DFT results

Ba2CaLa3Ge3Sn3 in C2, no. 5 by HSE06 (remark: doubtful: it includes the strain energy of another functional's geometry) => energy of mixing ΔE_mix (reference states: CaLaGeSn and BaLaGeSn, both in space group Amm2) 14.80 meV per atom